Relaxed structures from a DFT study of Zn on Ga's site next to interstitial H in GaAs (F-43m)

They can include metastable forms and reference structures, such as a clean host or a free molecule. Learned potentials proposed many of the starting structures, and made any amorphous part.

A periodic cell (As128Ga127HZn), relaxed in HSE06:
257
Lattice="-11.367 11.367 11.367 11.367 -11.367 11.367 11.367 11.367 -11.367" pbc="T T T"
Ga 11.367 8.54 -8.54
Ga 8.53 11.367 -8.522
As 7.106 7.102 -7.102
As 12.793 7.13 -7.13
As 9.947 9.946 -7.103
As 7.118 12.786 -7.09
Ga 5.686 5.68 -5.68
Ga 11.39 5.71 -5.71
Ga 8.528 8.522 -5.68
Ga 5.687 11.367 -5.678
As 7.11 4.264 -4.264
As 12.817 4.306 -4.306
As 4.263 7.103 -4.261
As 9.944 7.099 -4.264
As 7.105 9.946 -4.261
As 4.262 12.789 -4.262
Zn 11.033 3.176 -3.175
Ga 14.201 5.699 -2.856
Ga 5.683 2.848 -2.848
Ga 17.053 2.839 -2.839
Ga 2.842 5.684 -2.84
Ga 8.498 5.71 -2.818
Ga 5.668 8.54 -2.842
Ga 11.361 8.525 -2.848
Ga 8.524 11.367 -2.84
Ga 5.683 14.21 -2.841
H 12.129 2.077 -2.079
As 1.422 1.423 -1.423
As 7.098 1.423 -1.423
As 18.475 1.42 -1.42
As 4.262 4.264 -1.421
As 9.902 4.306 -1.391
As 15.63 4.272 -1.43
As 1.42 7.105 -1.421
As 7.078 7.13 -1.415
As 12.785 7.11 -1.423
As 9.944 9.946 -1.421
As 4.253 9.955 -1.419
As 1.418 12.79 -1.42
As 7.104 12.789 -1.421
As 4.261 15.63 -1.421
As 1.42 18.472 -1.422
As 13.003 1.205 -1.206
Ga 5.682 0.002 -0.002
Ga 17.067 -0.005 0.005
Ga 2.842 2.843 -0.001
Ga 8.509 2.856 -0.008
Ga 5.679 5.686 0.003
Ga 11.352 5.699 -0.008
Ga 2.839 8.527 0
Ga 8.522 8.529 0.003
Ga -0.002 11.368 0.001
Ga 5.681 11.37 0
Ga 11.365 11.366 -0.001
Ga 2.84 14.21 0.001
Ga 0.001 17.051 0
Ga 11.328 -0.076 0.076
Ga 14.284 2.88 0.075
As 1.422 -1.412 1.411
As 7.103 -1.419 1.419
As 18.479 -1.426 1.426
As -1.42 1.422 1.421
As 4.262 1.422 1.421
As 9.937 1.43 1.422
As 1.42 4.263 1.42
As 7.095 4.263 1.43
As 12.778 4.272 1.421
As 4.258 7.107 1.423
As 9.945 7.114 1.43
As 1.419 9.946 1.421
As 7.102 9.95 1.423
As -1.422 12.788 1.421
As 4.262 12.789 1.421
As 1.421 15.631 1.421
As -1.42 18.47 1.421
As 12.797 -1.46 1.459
As 15.668 1.411 1.459
Ga 5.683 -2.841 2.841
Ga 17.054 -2.846 2.846
Ga 2.842 0.003 2.84
Ga 8.521 0.001 2.843
Ga 0.001 2.843 2.842
Ga 5.677 2.844 2.846
Ga 11.369 2.839 2.845
Ga -2.841 5.685 2.842
Ga 2.84 5.684 2.842
Ga 8.523 5.685 2.841
Ga 14.207 5.687 2.843
Ga -0.002 8.521 2.836
Ga 5.682 8.526 2.842
Ga 11.365 8.531 2.846
Ga 2.839 11.369 2.84
Ga 8.525 11.369 2.842
Ga -0.006 14.215 2.842
Ga 5.687 14.211 2.836
Ga -2.839 17.047 2.845
Ga 2.845 17.053 2.838
Ga 11.363 -2.868 2.867
Ga 14.213 -0.005 2.859
Ga 17.076 2.846 2.867
As 7.105 -4.262 4.262
As 12.79 -4.277 4.277
As 4.264 -1.417 4.26
As 9.944 -1.421 4.264
As 15.635 -1.426 4.271
As 1.42 1.422 4.262
As 7.102 1.423 4.263
As 12.788 1.42 4.267
As -1.42 4.264 4.263
As 4.258 4.263 4.266
As 9.946 4.263 4.261
As 15.63 4.264 4.264
As -4.264 7.104 4.262
As 1.419 7.104 4.261
As 7.103 7.105 4.263
As 12.786 7.106 4.263
As -1.422 9.938 4.253
As 4.261 9.948 4.262
As 9.946 9.951 4.266
As 1.418 12.79 4.257
As 7.104 12.79 4.261
As -1.423 15.631 4.269
As 4.271 15.63 4.253
Ga 5.682 -5.682 5.682
Ga 11.365 -5.693 5.693
Ga 2.845 -2.838 5.681
Ga 8.523 -2.842 5.685
Ga 14.208 -2.845 5.689
Ga 0.001 0 5.683
Ga 5.683 0.002 5.683
Ga 11.365 -0.002 5.686
Ga -2.833 2.844 5.692
Ga 2.839 2.842 5.685
Ga 8.525 2.841 5.682
Ga 14.21 2.843 5.685
Ga -5.684 5.685 5.685
Ga 0 5.685 5.684
Ga 5.683 5.682 5.682
Ga 11.367 5.683 5.682
Ga -2.844 8.526 5.682
Ga 2.841 8.524 5.68
Ga 8.526 8.525 5.682
Ga -0.014 11.375 5.668
Ga 5.684 11.368 5.68
Ga -2.869 14.185 5.657
Ga 2.834 14.223 5.668
As 7.102 -7.104 7.104
As 12.789 -7.108 7.108
As 4.271 -4.253 7.104
As 9.944 -4.263 7.105
As 1.421 -1.421 7.103
As 7.107 -1.416 7.104
As 12.787 -1.421 7.105
As -1.417 1.419 7.108
As 4.261 1.421 7.104
As 9.946 1.422 7.104
As -4.262 4.264 7.105
As 1.419 4.263 7.105
As 7.105 4.262 7.103
As 12.786 4.262 7.104
As -1.421 7.106 7.104
As 4.263 7.103 7.103
As 9.947 7.104 7.103
As 15.625 7.101 7.104
As -4.272 9.938 7.104
As 1.411 9.945 7.095
As 7.105 9.945 7.103
As -7.104 12.788 7.103
As -1.464 12.758 7.062
As 4.263 12.797 7.095
Ga 11.367 -8.526 8.526
Ga 8.523 -5.684 8.525
Ga 5.687 -2.836 8.523
Ga 11.365 -2.842 8.526
Ga 2.84 -0.001 8.524
Ga 8.527 0.002 8.525
Ga 14.203 0.005 8.526
Ga 0 2.842 8.526
Ga 5.683 2.841 8.524
Ga 11.368 2.841 8.525
Ga -2.842 5.685 8.525
Ga 2.843 5.681 8.524
Ga 8.534 5.674 8.523
Ga 14.206 5.682 8.525
Ga -5.69 8.521 8.523
Ga 0.002 8.523 8.528
Ga 5.709 8.499 8.521
Ga 11.367 8.525 8.524
Ga 2.917 11.291 8.487
Ga -8.525 11.368 8.524
Ga -2.858 11.375 8.511
Ga 8.527 11.365 8.524
As 9.945 -7.105 9.945
As 7.104 -4.261 9.944
As 4.262 -1.421 9.945
As 9.946 -1.42 9.946
As 1.418 1.419 9.944
As 7.104 1.421 9.945
As -1.421 4.263 9.945
As 4.262 4.262 9.945
As 9.95 4.259 9.948
As -4.265 7.104 9.944
As 1.421 7.1 9.947
As 7.119 7.09 9.948
As -7.105 9.946 9.944
As -1.431 9.945 9.937
As 9.947 9.946 9.945
As 4.301 9.907 9.956
Ga 11.367 -11.362 11.362
Ga 8.527 -8.524 11.369
Ga 5.684 -5.68 11.366
Ga 11.367 -5.685 11.365
Ga 2.839 -2.84 11.365
Ga 8.525 -2.842 11.365
Ga 5.682 0 11.364
Ga -2.84 2.842 11.365
Ga 2.836 2.841 11.362
Ga 8.524 2.84 11.367
Ga -5.683 5.684 11.365
Ga -0.002 5.681 11.369
Ga 5.687 5.678 11.367
Ga -8.525 8.527 11.364
Ga -2.846 8.524 11.366
Ga 2.846 8.508 11.372
Ga 8.531 8.522 11.367
As 7.105 -7.103 12.788
As 4.261 -4.262 12.786
As 9.946 -4.266 12.783
As 1.419 -1.421 12.788
As 7.102 -1.423 12.784
As -1.421 1.421 12.787
As 4.253 1.419 12.778
As -4.26 4.263 12.783
As 1.42 4.262 12.788
As 7.105 4.261 12.788
As -7.103 7.106 12.784
As -1.423 7.103 12.788
As 4.268 7.096 12.793
Ga 5.682 -2.842 14.208
Ga 2.839 0 14.207
Ga 8.522 -0.003 14.205
Ga -0.002 2.841 14.209
Ga 5.669 2.842 14.194
Ga -2.844 5.682 14.209
Ga 2.841 5.678 14.212
As 4.258 -1.423 15.627
As 1.42 1.421 15.629
As 7.078 1.415 15.604
As -1.423 4.262 15.63
As 4.263 4.261 15.631
Ga 5.679 -0.003 17.048
Ga 2.84 -2.842 17.05
Ga 0 0.002 17.052
Ga -2.844 2.841 17.051
Ga 2.842 2.84 17.05
As 1.421 -1.42 18.471
As -1.422 1.422 18.472

A periodic cell (As128Ga127HZn), relaxed in DD-r2SCAN (8.6% exact exchange):
257
Lattice="-11.3152 11.3152 11.3152 11.3152 -11.3152 11.3152 11.3152 11.3152 -11.3152" pbc="T T T"
Ga 11.314 8.5 -8.5
Ga 8.491 11.315 -8.482
As 7.073 7.07 -7.07
As 12.734 7.096 -7.096
As 9.901 9.901 -7.071
As 7.085 12.728 -7.058
Ga 5.659 5.655 -5.654
Ga 11.336 5.682 -5.682
Ga 8.488 8.484 -5.654
Ga 5.66 11.315 -5.652
As 12.755 4.282 -4.282
As 7.076 4.245 -4.244
As 18.384 4.244 -4.243
As 4.242 7.071 -4.241
As 9.898 7.066 -4.244
As 7.072 9.901 -4.241
As 4.242 12.731 -4.242
Zn 10.989 3.154 -3.153
Ga 5.657 2.835 -2.834
Ga 16.974 2.827 -2.826
Ga 2.828 5.658 -2.827
Ga 8.46 5.682 -2.806
Ga 14.134 5.672 -2.842
Ga 5.643 8.5 -2.828
Ga 11.308 8.486 -2.834
Ga 8.485 11.315 -2.827
Ga 5.656 14.145 -2.828
H 12.065 2.076 -2.075
As 1.414 1.417 -1.416
As 7.065 1.417 -1.417
As 18.39 1.414 -1.414
As 4.242 4.245 -1.414
As 9.861 4.282 -1.387
As 15.558 4.253 -1.424
As 1.412 7.072 -1.414
As 7.046 7.096 -1.409
As 12.726 7.078 -1.417
As 4.233 9.91 -1.413
As 9.898 9.901 -1.414
As 1.411 12.732 -1.413
As 7.07 12.73 -1.414
As 4.241 15.559 -1.414
As 1.413 18.388 -1.415
As 12.938 1.205 -1.204
Ga 5.655 0.002 -0.002
Ga 16.988 -0.004 0.005
Ga 2.828 2.83 -0.001
Ga 8.471 2.843 -0.008
Ga 5.653 5.66 0.003
Ga 11.3 5.672 -0.008
Ga 2.825 8.488 0.001
Ga 8.483 8.49 0.003
Ga -0.003 11.316 0.001
Ga 5.655 11.318 0.001
Ga 11.313 11.314 -0.001
Ga 2.827 14.145 0.001
Ga 0 16.973 0.001
Ga 11.275 -0.073 0.074
Ga 14.216 2.868 0.073
As 1.414 -1.405 1.406
As 7.07 -1.413 1.413
As 18.394 -1.419 1.42
As -1.415 1.415 1.415
As 4.242 1.416 1.414
As 9.89 1.424 1.415
As 1.413 4.244 1.414
As 7.062 4.244 1.423
As 12.719 4.253 1.415
As 4.238 7.074 1.417
As 9.899 7.081 1.423
As 1.412 9.901 1.415
As 7.069 9.905 1.417
As 12.727 9.901 1.414
As -1.417 12.73 1.415
As 4.241 12.731 1.415
As 1.413 15.56 1.415
As -1.414 18.386 1.415
As 12.737 -1.451 1.452
As 15.594 1.405 1.452
Ga 5.656 -2.828 2.828
Ga 16.975 -2.832 2.833
Ga 2.828 0.003 2.828
Ga 8.481 0.001 2.83
Ga 14.147 -0.004 2.846
Ga 0 2.83 2.829
Ga 5.651 2.831 2.833
Ga 11.316 2.827 2.832
Ga -2.829 5.659 2.829
Ga 2.826 5.658 2.829
Ga 8.483 5.659 2.828
Ga 14.142 5.662 2.83
Ga -0.003 8.483 2.823
Ga 5.655 8.487 2.829
Ga 11.312 8.492 2.833
Ga 2.825 11.317 2.828
Ga 8.485 11.317 2.829
Ga -0.007 14.15 2.83
Ga 5.66 14.146 2.823
Ga -2.827 16.97 2.832
Ga 2.83 16.975 2.826
Ga 11.31 -2.854 2.854
Ga 16.996 2.833 2.854
As 7.071 -4.242 4.243
As 4.244 -1.41 4.242
As 9.898 -1.415 4.245
As 1.413 1.415 4.243
As 7.069 1.416 4.244
As 12.729 1.414 4.247
As -1.415 4.245 4.244
As 4.238 4.243 4.246
As 9.899 4.244 4.242
As 15.557 4.245 4.245
As 1.411 7.072 4.242
As 7.07 7.073 4.244
As 12.727 7.074 4.244
As -1.416 9.893 4.235
As 4.24 9.902 4.243
As 9.899 9.905 4.246
As 1.411 12.732 4.238
As 7.071 12.731 4.242
As -1.417 15.56 4.249
As 4.25 15.559 4.235
As 12.73 -4.257 4.258
As 15.562 -1.419 4.251
Ga -0.015 11.324 5.644
Ga -2.855 14.121 5.633
Ga 2.819 14.158 5.644
Ga 5.655 -5.656 5.656
Ga 11.312 -5.666 5.667
Ga 2.83 -2.825 5.655
Ga 8.483 -2.828 5.659
Ga 14.143 -2.832 5.663
Ga 0 0 5.658
Ga 5.657 0.002 5.658
Ga 11.312 -0.002 5.66
Ga -2.821 2.831 5.667
Ga 2.825 2.829 5.66
Ga 8.486 2.829 5.657
Ga 14.145 2.831 5.66
Ga -5.659 5.659 5.659
Ga -0.001 5.659 5.658
Ga 5.656 5.656 5.656
Ga 11.314 5.657 5.657
Ga -2.832 8.488 5.656
Ga 2.827 8.485 5.654
Ga 8.486 8.487 5.656
Ga 14.141 8.486 5.658
Ga 5.657 11.316 5.654
Ga 8.484 14.144 5.658
As -1.455 12.703 7.034
As 12.73 -7.076 7.076
As 4.25 -4.234 7.072
As 9.898 -4.244 7.073
As 1.413 -1.415 7.071
As 7.074 -1.41 7.072
As 12.727 -1.414 7.073
As -1.412 1.413 7.076
As 4.241 1.415 7.072
As 9.9 1.416 7.072
As -4.244 4.245 7.073
As 1.412 4.244 7.073
As 7.071 4.242 7.071
As 12.727 4.243 7.072
As -1.416 7.074 7.072
As 4.242 7.071 7.071
As 9.9 7.071 7.071
As 15.553 7.069 7.072
As -4.253 9.893 7.072
As 1.404 9.9 7.063
As 7.072 9.9 7.071
As -7.073 12.73 7.071
As 4.243 12.739 7.063
Ga 2.9 11.242 8.448
Ga 11.314 -8.487 8.488
Ga 8.484 -5.658 8.487
Ga 5.66 -2.823 8.485
Ga 11.313 -2.829 8.488
Ga 2.827 -0.001 8.485
Ga 8.487 0.002 8.487
Ga 14.138 0.005 8.487
Ga 0 2.829 8.488
Ga 5.657 2.828 8.485
Ga 11.315 2.828 8.487
Ga 8.494 5.649 8.485
Ga -2.83 5.659 8.487
Ga 2.829 5.656 8.485
Ga 14.141 5.656 8.487
Ga -5.665 8.483 8.485
Ga 0.001 8.484 8.489
Ga 5.681 8.462 8.483
Ga 11.315 8.486 8.485
Ga -8.487 11.316 8.485
Ga -2.845 11.324 8.473
Ga 8.487 11.313 8.485
As 9.899 -7.072 9.9
As 7.071 -4.241 9.899
As 4.242 -1.414 9.9
As 9.899 -1.413 9.901
As 1.411 1.413 9.899
As 7.07 1.415 9.9
As -1.415 4.244 9.9
As 4.242 4.242 9.9
As 9.903 4.239 9.903
As -4.246 7.072 9.899
As 1.414 7.068 9.902
As 7.085 7.058 9.903
As -7.074 9.901 9.9
As -1.425 9.9 9.892
As 4.279 9.864 9.91
As 9.9 9.901 9.9
Ga 11.314 -11.31 11.311
Ga 8.487 -8.485 11.317
Ga 5.657 -5.654 11.315
Ga 11.314 -5.659 11.313
Ga 2.825 -2.827 11.313
Ga 8.485 -2.829 11.314
Ga 5.655 0 11.313
Ga -2.829 2.829 11.313
Ga 2.822 2.828 11.311
Ga 8.485 2.827 11.316
Ga -5.659 5.658 11.314
Ga -0.003 5.656 11.318
Ga 5.66 5.652 11.316
Ga -8.488 8.488 11.313
Ga -2.834 8.485 11.315
Ga 2.832 8.47 11.32
Ga 8.491 8.483 11.315
As 7.072 -7.07 12.73
As 4.24 -4.242 12.728
As 9.899 -4.246 12.726
As 7.069 -1.416 12.726
As -1.416 1.415 12.729
As 4.233 1.413 12.721
As -4.242 4.243 12.726
As 1.412 4.242 12.73
As 7.072 4.242 12.73
As -7.071 7.074 12.726
As -1.417 7.071 12.731
As 4.247 7.064 12.735
Ga 5.655 -2.829 14.143
Ga 2.825 0 14.143
Ga 8.483 -0.003 14.141
Ga -0.003 2.828 14.145
Ga 5.643 2.829 14.131
Ga -2.832 5.656 14.144
Ga 2.827 5.652 14.148
As 7.047 1.409 15.535
As 7.07 -4.244 15.558
As 4.238 -1.416 15.557
As 1.412 1.415 15.558
As -1.417 4.242 15.559
As 4.242 4.242 15.56
Ga -0.001 0.002 16.975
Ga 5.653 -0.003 16.971
Ga 2.828 2.827 16.973
As 1.413 -1.413 18.387
As -1.416 1.416 18.388

A periodic cell (As128Ga127HZn), relaxed in r2SCAN:
257
Lattice="-11.3358 11.3358 11.3358 11.3358 -11.3358 11.3358 11.3358 11.3358 -11.3358" pbc="T T T"
Ga 11.335 8.515 -8.515
Ga 8.506 11.336 -8.498
As 7.086 7.083 -7.082
As 12.757 7.108 -7.108
As 9.919 9.919 -7.084
As 7.098 12.751 -7.07
Ga 5.669 5.665 -5.665
Ga 11.357 5.692 -5.691
Ga 8.504 8.499 -5.665
Ga 5.67 11.336 -5.662
As 7.089 4.253 -4.252
As 12.776 4.288 -4.287
As 18.418 4.251 -4.251
As 9.916 7.079 -4.252
As 4.25 7.084 -4.249
As 7.085 9.919 -4.249
As 4.25 12.754 -4.25
Zn 11.014 3.155 -3.154
Ga 5.667 2.84 -2.839
Ga 17.005 2.832 -2.831
Ga 2.833 5.668 -2.832
Ga 8.477 5.692 -2.811
Ga 14.16 5.682 -2.848
Ga 5.653 8.515 -2.833
Ga 11.329 8.502 -2.839
Ga 8.5 11.336 -2.832
Ga 5.667 14.171 -2.833
H 12.086 2.082 -2.082
As 1.417 1.419 -1.419
As 7.078 1.42 -1.419
As 18.423 1.417 -1.416
As 4.25 4.252 -1.417
As 9.881 4.288 -1.392
As 15.586 4.261 -1.427
As 1.415 7.085 -1.417
As 7.06 7.109 -1.412
As 12.749 7.09 -1.419
As 4.241 9.928 -1.415
As 9.916 9.919 -1.417
As 1.414 12.755 -1.415
As 7.083 12.754 -1.417
As 4.249 15.587 -1.417
As 1.415 18.421 -1.417
As 12.962 1.207 -1.206
Ga 5.665 0.002 -0.002
Ga 17.019 -0.004 0.005
Ga 2.834 2.835 -0.001
Ga 8.487 2.848 -0.009
Ga 5.663 5.67 0.003
Ga 11.32 5.682 -0.009
Ga 2.83 8.504 0.001
Ga 8.498 8.505 0.003
Ga -0.003 11.337 0.001
Ga 5.665 11.338 0.001
Ga 11.333 11.335 -0.001
Ga 2.832 14.171 0.001
Ga 0 17.004 0.001
Ga 11.295 -0.073 0.073
Ga 14.241 2.873 0.073
As 1.417 -1.408 1.409
As 7.082 -1.415 1.416
As 18.427 -1.422 1.423
As -1.417 1.418 1.417
As 4.249 1.419 1.417
As 9.908 1.427 1.418
As 1.416 4.251 1.416
As 7.075 4.252 1.425
As 12.742 4.261 1.418
As 4.246 7.087 1.419
As 9.917 7.094 1.425
As 1.414 9.919 1.417
As 7.082 9.923 1.419
As 12.75 9.919 1.417
As -1.419 12.753 1.418
As 4.249 12.754 1.417
As 1.416 15.588 1.418
As -1.417 18.42 1.418
As 12.76 -1.454 1.454
As 15.622 1.408 1.454
Ga 5.666 -2.833 2.834
Ga 17.006 -2.837 2.838
Ga 2.833 0.003 2.833
Ga 8.496 0.001 2.835
Ga 0 2.835 2.835
Ga 5.661 2.836 2.838
Ga 11.337 2.832 2.837
Ga -2.834 5.67 2.834
Ga 2.831 5.668 2.834
Ga 8.499 5.67 2.833
Ga 14.168 5.672 2.835
Ga -0.003 8.498 2.829
Ga 5.666 8.503 2.834
Ga 11.333 8.508 2.838
Ga 2.83 11.338 2.833
Ga 8.5 11.337 2.835
Ga -0.007 14.176 2.835
Ga 5.67 14.172 2.829
Ga -2.832 17.001 2.837
Ga 2.835 17.006 2.831
Ga 11.33 -2.859 2.859
Ga 14.173 -0.004 2.851
Ga 17.027 2.838 2.859
As 4.251 -1.413 4.249
As 9.917 4.251 4.249
As 1.414 7.085 4.25
As -1.419 9.911 4.243
As 1.413 12.756 4.246
As 7.084 12.755 4.25
As 4.257 15.587 4.243
As 7.084 -4.25 4.251
As 12.754 -4.265 4.265
As 9.916 -1.417 4.252
As 15.591 -1.422 4.259
As 1.415 1.418 4.251
As 7.082 1.419 4.252
As 12.752 1.417 4.255
As -1.417 4.252 4.252
As 4.245 4.251 4.254
As 15.586 4.253 4.252
As 7.083 7.086 4.252
As 12.75 7.087 4.252
As 4.248 9.921 4.25
As 9.917 9.923 4.254
As -1.42 15.588 4.257
Ga -2.859 14.148 5.645
Ga 5.665 -5.666 5.667
Ga 11.332 -5.677 5.677
Ga 2.835 -2.83 5.666
Ga 8.499 -2.834 5.67
Ga 14.168 -2.837 5.674
Ga 0 0 5.668
Ga 5.667 0.002 5.668
Ga 11.333 -0.002 5.67
Ga -2.826 2.836 5.677
Ga 2.831 2.834 5.67
Ga 8.501 2.834 5.667
Ga 14.17 2.836 5.67
Ga -5.669 5.67 5.669
Ga -0.001 5.669 5.669
Ga 5.666 5.667 5.667
Ga 11.335 5.668 5.667
Ga -2.837 8.503 5.667
Ga 2.832 8.501 5.664
Ga 8.502 8.502 5.667
Ga 14.167 8.502 5.668
Ga -0.016 11.345 5.654
Ga 5.668 11.337 5.664
Ga 2.824 14.184 5.654
Ga 8.499 14.17 5.669
As -1.455 12.728 7.048
As 12.753 -7.089 7.089
As 9.916 -4.251 7.086
As 4.257 -4.242 7.085
As 1.416 -1.417 7.084
As 7.086 -1.413 7.085
As 12.751 -1.417 7.086
As -1.414 1.416 7.089
As 4.249 1.417 7.085
As 9.918 1.418 7.085
As -4.252 4.252 7.086
As 1.415 4.252 7.086
As 7.084 4.25 7.084
As 12.75 4.25 7.085
As -1.419 7.087 7.085
As 4.25 7.084 7.084
As 9.918 7.084 7.084
As 15.581 7.082 7.085
As -4.261 9.911 7.085
As 1.406 9.918 7.076
As 7.085 9.919 7.084
As -7.086 12.753 7.084
As 4.25 12.763 7.076
Ga 11.334 -8.503 8.503
Ga 8.499 -5.668 8.502
Ga 5.67 -2.828 8.5
Ga 11.333 -2.834 8.503
Ga 2.832 -0.001 8.501
Ga 8.502 0.002 8.502
Ga 14.164 0.005 8.503
Ga 0 2.834 8.503
Ga 5.667 2.833 8.501
Ga 11.335 2.833 8.502
Ga -2.835 5.669 8.502
Ga 2.835 5.666 8.501
Ga 8.509 5.659 8.5
Ga 14.166 5.667 8.502
Ga -5.675 8.498 8.5
Ga 0.001 8.499 8.504
Ga 5.691 8.477 8.498
Ga 11.335 8.502 8.501
Ga -8.502 11.337 8.501
Ga -2.849 11.345 8.488
Ga 2.906 11.263 8.463
Ga 8.503 11.334 8.501
As 9.917 -7.085 9.918
As 7.084 -4.249 9.917
As 4.249 -1.417 9.918
As 9.917 -1.416 9.919
As 1.414 1.416 9.917
As 7.083 1.417 9.919
As 9.922 4.247 9.921
As -1.418 4.252 9.918
As 4.25 4.25 9.918
As -4.254 7.085 9.918
As 1.416 7.081 9.92
As 7.098 7.071 9.921
As -7.087 9.919 9.918
As -1.428 9.918 9.909
As 4.286 9.882 9.928
As 9.919 9.919 9.918
Ga 11.335 -11.331 11.331
Ga 8.503 -8.5 11.338
Ga 5.668 -5.664 11.335
Ga 11.335 -5.669 11.334
Ga 2.83 -2.832 11.334
Ga 8.5 -2.834 11.335
Ga 5.665 0 11.334
Ga -2.834 2.834 11.334
Ga 2.828 2.834 11.331
Ga 8.5 2.833 11.336
Ga -5.669 5.668 11.335
Ga -0.003 5.666 11.338
Ga 5.67 5.663 11.336
Ga -8.503 8.504 11.334
Ga -2.839 8.501 11.335
Ga 2.837 8.486 11.341
Ga 8.506 8.499 11.336
As 9.917 -4.254 12.749
As 7.082 -1.419 12.75
As 4.241 1.416 12.745
As -4.25 4.251 12.749
As -7.084 7.087 12.75
As 7.085 -7.083 12.754
As 4.248 -4.25 12.751
As -1.418 1.417 12.752
As 7.085 4.25 12.754
As 1.415 4.25 12.753
As -1.42 7.084 12.754
As 4.255 7.077 12.758
Ga 5.666 -2.834 14.169
Ga 2.83 0 14.169
Ga 8.498 -0.003 14.167
Ga -0.003 2.833 14.17
Ga 5.653 2.834 14.157
Ga -2.837 5.667 14.17
Ga 2.833 5.663 14.174
As 7.083 -4.251 15.586
As 4.246 -1.419 15.585
As 1.415 1.417 15.587
As 7.06 1.412 15.564
As 4.25 4.25 15.588
As -1.42 4.25 15.588
Ga -0.001 0.002 17.006
Ga 5.663 -0.003 17.002
Ga 2.833 2.833 17.004
As 1.416 -1.416 18.421
As -1.419 1.418 18.422
